DFT results

According to MS0, the (11-20) trigonal As2 La1 Mg2 surface (space group P-3m1, #164) (thickness t = 10.9 Å) (remark: doubtful: it includes the strain energy of another functional's geometry) has a surface energy of 0.89 J/m2.